Computed values

gas-phase DEA channel Rh(C2H4) + e⁻ → Rh⁻ + C2H4
functional: CCSD(T)//ωB97X-D3(BJ)
remark: not checked against measurements; an atom's spin-orbit lowering may be too small
0 K thermochemical threshold energy: 0.65 eV

NiH + O⁻ channel of DEA to gaseous Ni(O)H
functional: CCSD(T)//ωB97X-D3(BJ)
remark: not checked against measurements; a ground state's spin is unsure
0 K thermochemical threshold energy: 1.60 eV

GaCl2⁺ formation from gas-phase GaFCl2 (e⁻ + GaFCl2 → GaCl2⁺ + F + 2e⁻)
functional: PBE0-D3(BJ)//ωB97X-D3(BJ)
remark: not checked against measurements
0 K thermochemical threshold energy: 13.17 eV

CH2CN⁺ formation from gas-phase CH2FCN (e⁻ + CH2FCN → CH2CN⁺ + F + 2e⁻), parent molecule: fluoroacetonitrile
functional: r2SCAN-D4//ωB97X-D3(BJ)
0 K thermochemical threshold energy: 14.39 eV

gas-phase dissociative electron attachment e⁻ + CuCl(C2Me2) → Cu(C2Me2) + Cl⁻, C2Me2: 2-butyne
functional: r2SCAN-D4//ωB97X-D3(BJ)
remark: not checked against measurements
0 K thermochemical threshold energy: 1.60 eV

gas-phase dissociative electron attachment e⁻ + RhMeCl → RhCl⁻ + CH3
functional: CCSD(T)//ωB97X-D3(BJ)
remark: not checked against measurements
0 K thermochemical threshold energy: 0.63 eV

the gas-phase dissociative electron attachment e⁻ + HfCp2Cl → HfCp2⁻ + Cl
functional: B2GP-PLYP-D3(BJ)//ωB97X-D3(BJ)
remark: not checked against measurements
0 K thermochemical threshold energy: 5.31 eV

gas-phase dissociative ionization e⁻ + Mo(OMe)4 → Mo(OMe)3 + OCH3⁺ (rearranged) + 2 e⁻
functional: PBE0-D3(BJ)//ωB97X-D3(BJ)
remark: not checked against measurements; a ground state's spin is unsure
0 K thermochemical threshold energy: 10.29 eV

BCl3⁻ formation through loss of neutral H2O in DEA to gaseous BCl3(OH2)
functional: ωB97M-V//ωB97X-D3(BJ)
remark: not checked against measurements
0 K thermochemical threshold energy: -0.17 eV

CH⁺ formation from gas-phase C2H (e⁻ + C2H → CH⁺ + C + 2e⁻), parent molecule: ethynyl radical
functional: B2GP-PLYP-D3(BJ)//ωB97X-D3(BJ)
remark: not checked against measurements
0 K thermochemical threshold energy: 18.27 eV

gas-phase dissociative ionization e⁻ + ZnMeEt → ZnEt⁺ + CH3 + 2 e⁻
functional: r2SCAN-D4//ωB97X-D3(BJ)
remark: not checked against measurements
0 K thermochemical threshold energy: 9.95 eV

gas-phase ion-pair formation e⁻ + Cu(NMe2) → Cu⁺ + NMe2⁻ + e⁻
functional: ωB97M-V//ωB97X-D3(BJ)
remark: not checked against measurements
0 K thermochemical threshold energy: 9.09 eV

the gas-phase dissociative ionization e⁻ + GaCl(NEt2) → Ga(NEt2) + Cl⁺ + 2 e⁻
functional: B2GP-PLYP-D3(BJ)//ωB97X-D3(BJ)
remark: not checked against measurements
0 K thermochemical threshold energy: 15.36 eV

the gas-phase dissociative electron attachment e⁻ + IrCp(C2H4) → Ir(C2H4)⁻ + Cp
functional: r2SCAN-D4//ωB97X-D3(BJ)
remark: not checked against measurements; a ground state's spin is unsure
0 K thermochemical threshold energy: 3.06 eV

gas-phase dissociative electron attachment e⁻ + MoO(OMe)2 → MoO(OMe)⁻ + OCH3
functional: PBE0-D3(BJ)//ωB97X-D3(BJ)
remark: not checked against measurements; a ground state's spin is unsure
0 K thermochemical threshold energy: 2.78 eV

FeBr2⁺ formation from gas-phase FeOBr2 (e⁻ + FeOBr2 → FeBr2⁺ + O + 2e⁻)
functional: ωB97M-V//ωB97X-D3(BJ)
remark: not checked against measurements; the double hybrid and the other functionals disagree
0 K thermochemical threshold energy: 11.90 eV